Calculated properties

Calculations on MoTiTaP₃ [R3, rhombohedral] with PBEsol yield a calculated band gap of 0.00 eV.